Relaxed structures from a DFT study of interstitial H near the interface of amorphous SiO2 on β-Ga2O3(-201)

They can include metastable forms and reference structures, such as a clean host or a free molecule. Learned potentials proposed many of the starting structures, and made any amorphous part.

A periodic cell (Ga60HO156Si33, charge +1), relaxed in r2SCAN:
250
Lattice="10.5862 0 0 0.3246 10.5813 0 0 0 27.0751" pbc="T T T"
Ga 7.848 0.568 0.335
Ga 3.923 6.739 0.251
H 8.262 6.547 0.375
O 3.395 5.047 0.815
O 9.636 0.885 0.944
O 5.58 7.195 0.929
O 7.847 9.396 0.908
O 0.272 6.022 1.065
O 2.075 0.429 1.202
O 1.298 3.068 1.16
O 2.808 7.973 1.223
O 10.725 8.834 1.166
O 6.785 1.643 1.35
O 8.253 6.665 1.34
Ga 6.162 8.844 1.302
O 3.953 2.427 1.392
Ga 10.188 2.555 1.391
O 8.934 3.834 1.395
O 6.142 4.49 1.419
O 4.949 10.134 1.508
Ga 1.21 7.427 2.139
Ga 7.273 3.258 2.237
Ga 4.427 4.117 2.247
Ga 5.169 1.226 2.296
Ga 6.46 6.124 2.293
Ga 8.727 8.415 2.318
Ga 3.318 9.604 2.35
Ga 2.37 2.095 2.437
Ga 9.455 5.42 2.366
Ga 10.853 10.476 2.362
O 0.456 1.634 3.095
O 6.953 8.026 3.052
O 4.909 5.695 3.341
O 9.937 7.207 3.264
O 1.553 9.358 3.283
O 9.324 9.933 3.326
O 5.623 2.866 3.411
O 7.796 5.197 3.427
O 3.322 0.774 3.465
O 8.399 2.235 3.545
O 2.879 3.624 3.458
O 10.572 4.349 3.537
O 2.094 6.444 3.484
O 6.178 0.119 3.608
O 4.288 8.546 3.614
Ga 3.787 6.863 4.15
Ga 7.851 0.585 4.157
Ga 1.675 4.774 4.166
Ga 5.936 9.077 4.244
Ga 10.012 2.736 4.261
Ga 5.484 3.057 5.242
Ga 9.847 7.286 5.187
Ga 1.448 9.415 5.205
Ga 3.305 0.941 5.317
Ga 7.664 5.191 5.277
O 0.954 7.727 5.721
O 7.192 3.498 5.814
O 9.383 5.61 5.795
O 3.122 9.83 5.819
O 5 1.385 5.857
O 8.649 8.473 5.934
O 10.543 0.052 5.954
O 7.788 0.703 6.022
O 2.126 2.142 6.05
O 4.335 4.232 6.049
O 1.556 4.906 6.021
O 6.483 6.39 5.988
O 3.7 6.992 6.002
O 9.977 2.822 6.072
O 5.889 9.149 6.061
Ga 4.945 5.777 7.045
Ga 1.981 6.656 7.029
Ga 7.111 7.899 7.048
Ga 9.296 10.017 6.986
Ga 5.993 0.347 7.128
Ga 0.598 1.552 7.092
Ga 8.179 2.452 7.097
Ga 2.788 3.664 7.089
Ga 10.398 4.557 7.103
Ga 4.134 8.791 7.099
O 5.333 7.523 8.041
O 2.576 8.187 8.046
O 7.531 9.655 8.035
O 9.41 1.221 8.062
O 1.007 3.323 8.131
O 8.84 3.96 8.136
O 3.171 5.407 8.071
O 0.438 6.095 8.066
O 4.757 10.341 8.099
O 6.67 1.863 8.162
O 8.166 6.801 8.239
O 10.341 8.94 8.178
O 1.621 0.475 8.291
O 3.828 2.601 8.339
O 6.005 4.708 8.278
Ga 9.846 7.285 8.802
Ga 1.429 9.379 8.838
Ga 7.669 5.155 8.904
Ga 3.292 0.938 8.964
Ga 5.495 3.067 8.962
Ga 9.295 1.332 9.927
Ga 3.064 5.521 9.943
Ga 5.204 7.658 9.922
Ga 7.381 9.798 9.927
Ga 0.898 3.424 10.029
O 6.938 8.063 10.349
O 9.114 10.223 10.346
O 4.764 5.952 10.435
O 0.373 1.758 10.547
O 2.589 3.867 10.579
O 1.972 6.766 10.739
O 9.769 7.309 10.652
O 4.129 8.909 10.652
O 1.266 9.417 10.666
O 5.942 0.35 10.803
O 3.104 1.139 10.773
O 5.561 3.234 10.818
O 7.598 5.195 10.774
O 10.296 4.574 10.903
O 8.275 2.275 11.264
Ga 7.916 7.041 11.597
Ga 10.175 9.169 11.584
Ga 0.434 6.178 11.678
Ga 2.648 8.356 11.731
Ga 5.685 4.93 11.793
Ga 1.449 0.695 11.89
Ga 4.629 10.436 11.942
Ga 6.394 1.825 11.964
Ga 3.513 2.794 11.998
Ga 8.722 4.133 11.99
O 8.587 8.662 12.412
O 10.339 0.159 12.622
O 6.322 6.477 12.617
O 2.9 9.993 12.667
O 4.73 1.576 12.767
O 4.158 4.414 12.832
O 0.683 7.873 12.809
O 1.895 2.299 12.905
O 8.962 5.972 12.915
Ga 9.099 1.408 12.956
O 1.386 5.146 12.976
O 3.629 7.285 13.001
O 6.995 3.691 13.176
O 5.668 9.364 13.169
O 9.675 3.104 13.344
O 7.453 0.746 13.359
Ga 7.445 9.514 13.535
Ga 3.05 5.689 13.576
Ga 0.833 3.538 13.739
Ga 5.355 7.634 13.737
Si 8.435 6.595 14.411
O 7.383 7.849 14.509
Si 0.585 7.895 14.452
Si 7.045 3.878 14.837
O 1.677 6.83 15.016
O 9.792 7.261 15.025
O 0.923 9.38 14.956
O 7.864 5.261 15.157
O 4.866 7.272 15.449
O 5.564 4.028 15.502
O 0.804 4.183 15.454
O 7.724 2.575 15.557
O 9.357 0.438 15.655
O 3.194 5.191 15.705
Si 1.553 5.495 15.969
Si 0.587 10.457 16.113
O 1.27 1.149 16.284
Si 8.211 1.314 16.448
O 3.357 2.807 16.4
Si 4.261 4.139 16.433
Si 4.955 8.048 16.822
O 3.998 9.379 16.915
O 6.977 0.396 16.97
O 6.487 8.517 17.168
Si 2.246 2.022 17.271
O 0.985 5.972 17.375
O 0.647 9.586 17.466
O 9.041 1.773 17.751
O 4.599 4.596 17.965
Si 6.862 9.815 18.05
O 4.42 7.154 18.088
O 3.152 1.101 18.216
O 1.434 3.006 18.281
O 8.396 4.214 18.318
Si 3.928 10.156 18.347
Si 0.316 6.316 18.812
O 9.289 6.535 18.85
Si 5.037 5.897 18.879
O 6.644 6.08 18.891
O 5.482 10.165 18.886
Si 8.679 2.764 18.954
Si 1.128 9.246 18.976
O 8.101 9.514 19.063
Si 8.097 5.511 19.242
O 2.703 9.529 19.225
O 0.956 7.685 19.326
O 7.288 2.308 19.662
Si 0.851 3.471 19.727
O 0.704 5.081 19.768
O 9.97 2.798 19.935
O 10.652 10.104 19.868
Si 9.11 9.794 20.306
O 4.532 5.878 20.428
O 8.132 5.054 20.803
O 1.798 3.096 20.969
O 8.195 0.444 21.148
Si 7.129 1.637 21.137
O 5.621 1.079 21.344
O 9.235 8.57 21.373
O 3.447 10.376 21.811
Si 4.66 5.579 22.035
O 7.64 2.758 22.196
Si 7.557 4.381 22.169
Si 4.321 0.846 22.282
O 5.966 4.653 22.268
Si 2.529 3.39 22.38
O 3.688 2.296 22.547
O 3.271 4.829 22.452
O 1.016 8.903 22.604
Si 9.957 8.734 22.82
Si 2.331 9.826 22.917
O 4.931 6.843 23.037
O 8.452 4.985 23.382
O 9.428 10.123 23.494
O 1.485 0.62 23.572
O 1.443 3.195 23.604
O 4.869 0.294 23.702
O 9.46 7.448 23.691
O 3.242 9.094 24.04
Si 8.552 6.268 24.372
Si 1.061 1.874 24.455
Si 5.447 7.07 24.591
O 7.015 6.616 24.738
Si 4.54 9.814 24.716
Si 9.08 0.286 24.926
O 10.127 1.571 24.915
O 5.593 8.649 25.022
O 7.737 0.83 25.616
O 4.356 6.429 25.585
O 9.309 5.917 25.805
O 1.98 1.915 25.889
O 1.147 4.815 25.921
O 9.759 9.592 25.915
O 3.786 0.012 26.082
O 0.817 7.471 26.08
O 1.635 9.93 26.155
Si 0.225 6.005 26.462
Si 0.456 8.95 26.601
Si 2.351 0.458 26.663
Ga 2.272 3.929 27.002

A periodic cell (Ga60HO156Si33, charge +1), relaxed in r2SCAN:
250
Lattice="10.5862 0 0 0.3246 10.5813 0 0 0 27.0751" pbc="T T T"
Ga 4.059 6.842 0.318
Ga 7.962 0.602 0.368
Ga 1.801 4.693 0.622
Ga 10.238 2.89 0.651
O 9.749 1.12 0.858
O 3.499 5.166 0.884
O 5.797 7.176 0.885
O 8.014 9.4 0.882
O 8.936 6.582 1.087
O 2.05 0.361 1.219
O 1.38 3.042 1.19
O 10.748 8.903 1.234
O 2.975 8.016 1.34
Ga 6.34 8.848 1.314
O 6.902 1.654 1.394
O 0.714 6.067 1.357
O 4.084 2.387 1.478
O 9.021 3.912 1.508
O 6.277 4.503 1.454
O 5.093 10.116 1.489
Ga 4.542 4.077 2.249
Ga 0.124 0.086 2.294
Ga 5.286 1.207 2.334
Ga 7.409 3.238 2.296
Ga 8.994 8.459 2.258
Ga 2.459 2.081 2.44
Ga 6.518 6.125 2.363
Ga 1.401 7.572 2.373
Ga 3.489 9.614 2.401
Ga 9.577 5.455 2.604
O 7.17 7.986 2.966
O 0.772 1.513 3.338
O 1.679 9.316 3.31
O 9.496 10.037 3.253
O 2.973 3.649 3.437
O 5.019 5.676 3.389
O 10.056 7.26 3.377
O 3.479 0.733 3.46
O 5.765 2.879 3.451
O 7.889 5.301 3.475
O 6.347 0.08 3.603
O 8.527 2.27 3.608
O 10.718 4.373 3.638
O 2.259 6.473 3.636
O 4.508 8.519 3.63
Ga 8.007 0.603 4.164
Ga 10.209 2.684 4.202
Ga 1.827 4.787 4.25
Ga 3.956 6.875 4.234
Ga 6.154 9.038 4.257
Ga 1.522 9.431 5.22
Ga 3.396 0.936 5.314
Ga 5.571 3.078 5.27
Ga 7.745 5.22 5.336
Ga 9.928 7.321 5.279
O 7.27 3.532 5.849
O 9.464 5.632 5.84
O 1.037 7.752 5.796
O 3.205 9.828 5.821
O 5.088 1.395 5.856
O 0.03 0.043 5.993
O 7.874 0.715 6.033
O 6.549 6.421 6.01
O 8.706 8.507 5.959
O 2.237 2.145 6.07
O 10.079 2.821 6.056
O 4.413 4.253 6.071
O 1.655 4.913 6.086
O 3.801 7.017 6.071
O 5.989 9.159 6.071
Ga 9.37 10.038 7.025
Ga 6.075 0.361 7.128
Ga 0.681 1.56 7.084
Ga 8.28 2.455 7.079
Ga 2.877 3.664 7.126
Ga 10.487 4.545 7.111
Ga 5.022 5.79 7.094
Ga 2.061 6.668 7.084
Ga 7.177 7.924 7.096
Ga 4.209 8.802 7.115
O 9.484 1.223 8.075
O 8.927 3.957 8.148
O 3.253 5.413 8.11
O 0.511 6.089 8.102
O 5.415 7.543 8.076
O 2.658 8.202 8.09
O 7.6 9.672 8.062
O 4.834 10.354 8.102
O 6.758 1.874 8.164
O 1.086 3.316 8.15
O 10.401 8.943 8.214
O 1.692 0.483 8.304
O 6.084 4.715 8.299
O 8.237 6.807 8.259
O 3.91 2.604 8.366
Ga 9.918 7.283 8.828
Ga 7.754 5.152 8.912
Ga 1.493 9.393 8.855
Ga 3.363 0.941 8.977
Ga 5.582 3.066 8.972
Ga 9.337 1.34 9.93
Ga 7.419 9.816 9.947
Ga 0.944 3.422 10.039
Ga 3.114 5.524 9.975
Ga 5.253 7.668 9.951
O 6.985 8.08 10.375
O 9.15 10.237 10.377
O 4.814 5.96 10.455
O 0.409 1.763 10.567
O 2.629 3.871 10.602
O 2.01 6.771 10.748
O 9.808 7.309 10.675
O 4.169 8.92 10.666
O 1.304 9.423 10.685
O 5.968 0.367 10.807
O 3.139 1.142 10.786
O 5.608 3.239 10.825
O 7.65 5.2 10.78
O 10.344 4.575 10.918
O 8.31 2.285 11.263
Ga 7.962 7.041 11.605
Ga 10.21 9.172 11.602
Ga 0.481 6.179 11.69
Ga 2.683 8.365 11.738
Ga 5.726 4.925 11.806
Ga 1.48 0.697 11.903
Ga 6.418 1.838 11.975
Ga 3.538 2.8 12.015
Ga 8.762 4.136 11.989
Ga 4.656 10.449 11.951
O 8.629 8.657 12.444
O 10.372 0.163 12.64
O 6.359 6.479 12.62
O 2.93 9.998 12.684
O 4.755 1.585 12.782
O 4.189 4.42 12.84
O 0.695 7.865 12.824
Ga 9.121 1.408 12.942
O 1.921 2.304 12.922
O 8.972 5.957 12.937
O 1.415 5.152 13.002
O 3.649 7.282 12.993
O 6.984 3.689 13.169
O 5.693 9.372 13.173
O 7.474 0.748 13.348
O 9.686 3.104 13.35
Ga 7.47 9.515 13.541
Ga 3.085 5.689 13.597
Ga 0.844 3.538 13.741
Ga 5.377 7.638 13.719
Si 8.418 6.58 14.419
O 7.381 7.849 14.522
Si 0.566 7.887 14.461
Si 7 3.87 14.828
O 1.668 6.85 15.047
O 9.78 7.236 15.041
O 0.886 9.378 14.958
O 7.812 5.255 15.162
O 4.825 7.25 15.407
O 7.67 2.557 15.531
O 5.513 3.987 15.497
O 0.757 4.186 15.455
O 9.276 0.401 15.624
O 3.156 5.164 15.668
Si 1.516 5.495 15.959
Si 0.506 10.445 16.104
O 1.171 1.146 16.294
Si 8.127 1.279 16.405
O 3.263 2.791 16.415
Si 4.199 4.101 16.411
Si 4.865 8.039 16.773
O 6.885 0.366 16.921
O 3.913 9.376 16.863
O 6.395 8.491 17.147
Si 2.145 2.011 17.287
O 0.958 5.95 17.38
O 0.528 9.573 17.458
O 8.944 1.737 17.716
O 4.514 4.573 17.94
O 4.284 7.142 18.016
Si 6.768 9.796 18.013
O 3.047 1.073 18.221
O 8.187 4.173 18.226
O 1.327 2.973 18.314
Si 3.829 10.127 18.309
Si 4.906 5.902 18.823
O 6.51 6.113 18.844
Si 0.211 6.288 18.778
O 9.177 6.472 18.754
O 5.384 10.138 18.846
Si 8.515 2.74 18.884
Si 1.019 9.222 18.96
O 8.008 9.51 19.032
Si 7.951 5.488 19.142
O 2.604 9.474 19.177
O 0.805 7.668 19.319
O 7.131 2.241 19.577
Si 0.68 3.454 19.729
O 0.573 5.066 19.759
O 9.781 2.818 19.888
O 10.559 10.088 19.87
Si 9.007 9.787 20.283
O 4.351 5.887 20.352
O 7.963 5.017 20.701
O 1.522 3.062 21.036
O 8.086 0.439 21.125
Si 6.97 1.589 21.058
O 5.479 0.992 21.254
O 9.103 8.553 21.349
O 3.303 10.358 21.749
Si 4.442 5.598 21.958
O 7.397 2.748 22.11
Si 7.352 4.365 22.053
Si 4.171 0.843 22.194
O 5.788 4.732 22.208
O 3.567 2.312 22.378
Si 2.366 3.369 22.374
O 3.076 4.823 22.38
O 0.884 8.835 22.588
Si 9.828 8.703 22.794
Si 2.176 9.822 22.85
O 4.6 6.884 22.951
O 8.29 4.951 23.252
O 1.209 0.609 23.392
O 9.257 10.05 23.504
O 4.7 0.401 23.656
O 1.413 3.164 23.703
O 9.319 7.396 23.659
O 3.104 9.185 24.01
Si 8.276 6.273 24.163
Si 0.894 1.798 24.411
O 6.742 6.61 24.443
Si 5.201 7.153 24.457
O 9.893 1.671 24.732
Si 4.426 9.891 24.665
O 5.497 8.714 24.83
Si 8.964 0.315 24.881
O 4.227 6.582 25.597
O 7.643 0.787 25.652
O 8.722 5.865 25.77
O 1.618 1.55 25.863
O 9.883 9.775 25.916
O 3.724 0.008 26.079
O 10.803 7.315 26.22
H 7.908 5.693 26.276
O 1.778 9.477 26.279
O 0.17 4.601 26.613
Si 2.237 0.262 26.657
Si 0.361 8.86 26.654
Si 10.084 6.098 27.034

A periodic cell (Ga60HO156Si33, net moment 1 μB), relaxed in r2SCAN:
250
Lattice="10.5862 0 0 0.3246 10.5813 0 0 0 27.0751" pbc="T T T"
Ga 7.843 0.58 0.318
Ga 3.924 6.766 0.271
H 8.266 6.552 0.366
O 9.632 0.897 0.911
O 3.39 5.091 0.856
O 5.589 7.215 0.923
O 7.848 9.41 0.891
O 1.302 3.073 1.123
O 0.288 6.024 1.063
O 2.072 0.438 1.176
O 2.805 8 1.214
O 10.718 8.838 1.151
O 6.778 1.665 1.321
O 8.258 6.676 1.33
Ga 6.165 8.865 1.307
O 3.947 2.455 1.368
Ga 10.188 2.568 1.366
O 8.934 3.85 1.374
O 6.14 4.508 1.409
O 4.947 10.153 1.489
Ga 1.212 7.447 2.148
Ga 7.275 3.274 2.22
Ga 5.165 1.246 2.274
Ga 4.429 4.137 2.254
Ga 6.465 6.14 2.287
Ga 8.732 8.429 2.303
Ga 3.317 9.623 2.339
Ga 10.846 10.492 2.342
Ga 2.364 2.112 2.414
Ga 9.459 5.431 2.357
O 6.956 8.044 3.043
O 0.45 1.65 3.066
O 4.921 5.71 3.349
O 9.939 7.22 3.252
O 1.546 9.366 3.265
O 9.32 9.951 3.312
O 3.312 0.788 3.442
O 5.616 2.879 3.395
O 2.876 3.632 3.45
O 7.798 5.209 3.416
O 8.389 2.255 3.531
O 10.57 4.363 3.528
O 2.099 6.459 3.485
O 6.171 0.138 3.593
O 4.29 8.565 3.604
Ga 7.846 0.603 4.147
Ga 3.792 6.881 4.146
Ga 10.009 2.747 4.248
Ga 1.673 4.787 4.158
Ga 5.939 9.095 4.238
Ga 5.469 3.069 5.226
Ga 9.83 7.303 5.174
Ga 1.429 9.433 5.186
Ga 3.288 0.955 5.296
Ga 7.652 5.204 5.265
O 0.936 7.746 5.721
O 4.98 1.401 5.85
O 7.171 3.515 5.813
O 9.367 5.63 5.798
O 3.102 9.846 5.814
O 10.524 0.068 5.948
O 8.631 8.487 5.934
O 7.763 0.721 6.018
O 2.11 2.154 6.037
O 4.321 4.247 6.038
O 1.542 4.922 6.016
O 6.469 6.402 5.986
O 3.691 7.014 5.999
O 9.956 2.839 6.065
O 5.875 9.166 6.058
Ga 4.934 5.788 7.032
Ga 1.963 6.673 7.012
Ga 7.093 7.914 7.041
Ga 9.275 10.036 6.973
Ga 5.975 0.362 7.12
Ga 0.578 1.568 7.075
Ga 8.159 2.467 7.09
Ga 2.773 3.675 7.068
Ga 10.38 4.571 7.094
Ga 4.116 8.805 7.087
O 5.315 7.537 8.037
O 7.511 9.669 8.04
O 9.39 1.235 8.059
O 0.99 3.334 8.119
O 8.821 3.972 8.136
O 3.157 5.422 8.051
O 0.427 6.107 8.071
O 2.561 8.197 8.051
O 4.741 10.354 8.095
O 6.652 1.874 8.172
O 8.135 6.815 8.247
O 10.314 8.963 8.176
O 1.598 0.498 8.292
O 3.806 2.622 8.337
O 5.977 4.725 8.292
Ga 9.82 7.301 8.774
Ga 1.406 9.399 8.814
Ga 7.649 5.162 8.905
Ga 3.276 0.953 8.951
Ga 5.474 3.078 8.963
Ga 9.263 1.357 9.917
Ga 3.041 5.529 9.903
Ga 5.177 7.678 9.909
Ga 7.36 9.816 9.925
Ga 0.864 3.437 10.008
O 4.726 5.978 10.449
O 6.905 8.084 10.363
O 9.09 10.25 10.364
O 0.341 1.776 10.559
O 2.552 3.89 10.573
O 9.735 7.338 10.632
O 4.113 8.947 10.631
O 1.238 9.426 10.651
O 5.932 0.359 10.834
O 3.095 1.164 10.763
O 5.507 3.242 10.836
O 10.223 4.581 10.84
O 7.548 5.202 10.786
O 1.969 6.749 10.775
O 8.244 2.288 11.289
Ga 0.35 6.192 11.611
Ga 7.876 7.057 11.602
Ga 10.154 9.191 11.588
Ga 2.616 8.414 11.684
Ga 5.667 4.946 11.789
Ga 1.433 0.726 11.878
Ga 4.625 10.447 11.95
Ga 6.378 1.836 11.996
Ga 3.511 2.795 11.959
Ga 8.699 4.138 11.991
O 8.573 8.667 12.414
O 10.336 0.164 12.641
O 6.295 6.486 12.635
O 2.883 10.027 12.655
O 4.711 1.587 12.785
O 4.098 4.449 12.823
O 0.691 7.872 12.802
O 1.896 2.311 12.886
O 1.251 5.136 12.9
O 8.941 5.979 12.896
Ga 9.087 1.413 12.957
O 3.61 7.364 12.955
O 6.953 3.698 13.207
O 5.658 9.366 13.197
Ga 2.912 5.765 13.254
O 7.449 0.742 13.388
O 9.663 3.112 13.356
Ga 7.441 9.507 13.556
Ga 0.832 3.524 13.735
Ga 5.325 7.632 13.745
Si 8.463 6.588 14.415
Si 0.647 7.831 14.444
O 7.423 7.845 14.532
Si 7.027 3.891 14.869
O 1.768 6.724 14.938
O 9.851 7.204 15.011
O 0.969 9.308 14.997
O 7.9 5.25 15.161
O 1 4.129 15.438
O 4.873 7.241 15.449
O 7.709 2.567 15.567
O 5.577 4.095 15.583
O 9.408 0.446 15.658
Si 1.634 5.473 16.031
Si 0.641 10.449 16.097
O 1.339 1.139 16.219
O 3.22 5.264 16.262
Si 8.236 1.307 16.438
O 3.481 2.769 16.441
Si 4.327 4.136 16.613
Si 4.975 7.976 16.842
O 7.024 0.35 16.954
O 4.003 9.296 16.952
Si 2.304 1.998 17.233
O 6.503 8.474 17.175
O 0.779 6.025 17.267
O 0.705 9.644 17.49
O 9.044 1.8 17.741
Si 6.893 9.778 18.038
O 4.815 4.466 18.147
O 4.48 7.06 18.107
O 3.147 1.042 18.203
O 1.477 2.979 18.24
O 8.396 4.243 18.369
Si 3.953 10.113 18.359
Si 0.311 6.323 18.78
O 5.516 10.149 18.874
Si 8.698 2.776 18.96
Si 5.106 5.856 18.971
O 9.302 6.556 18.966
Si 1.168 9.242 18.987
O 6.693 6.142 19.056
O 8.133 9.485 19.051
Si 8.13 5.514 19.341
O 1.004 7.671 19.28
O 2.743 9.497 19.269
O 7.323 2.299 19.686
Si 0.899 3.464 19.68
O 0.774 5.074 19.685
O 10.015 2.802 19.909
O 10.677 10.069 19.891
Si 9.13 9.755 20.306
O 4.533 5.875 20.494
O 1.842 3.107 20.933
O 8.188 4.995 20.881
O 8.203 0.403 21.144
Si 7.143 1.601 21.145
O 5.629 1.05 21.334
O 9.246 8.527 21.368
O 3.461 10.336 21.807
Si 4.674 5.548 22.087
O 7.643 2.7 22.233
Si 7.57 4.325 22.226
Si 4.329 0.812 22.274
O 5.98 4.614 22.3
Si 2.535 3.363 22.371
O 3.687 2.259 22.533
O 3.287 4.793 22.498
O 1.026 8.851 22.603
Si 9.965 8.687 22.818
Si 2.336 9.789 22.909
O 4.954 6.816 23.073
O 1.462 0.587 23.524
O 8.448 4.92 23.452
O 9.424 10.074 23.48
O 1.422 3.157 23.564
O 4.882 0.267 23.693
O 9.466 7.394 23.678
O 3.251 9.074 24.038
Si 1.048 1.837 24.425
Si 8.563 6.233 24.401
Si 5.463 7.055 24.625
Si 4.547 9.797 24.716
O 7.032 6.603 24.766
Si 9.069 0.255 24.906
O 10.108 1.543 24.869
O 5.605 8.639 25.029
O 7.725 0.803 25.587
O 4.366 6.418 25.608
O 1.963 1.871 25.84
O 9.325 5.898 25.824
O 1.177 4.818 25.913
O 9.757 9.57 25.896
O 3.785 0.002 26.07
O 0.82 7.463 26.064
O 1.636 9.908 26.132
Si 0.248 5.995 26.468
Si 2.342 0.445 26.64
Si 0.455 8.938 26.592
Ga 2.317 3.953 27.008
